Sn5SSe3Te in R3m, +1.5% uniaxial strain along [0001] by HISS => calculated smallest direct gap 0.480 eV, strain energy Es 0.357 meV atom⁻¹, uniaxial stress σ (positive in tension) 0.288 GPa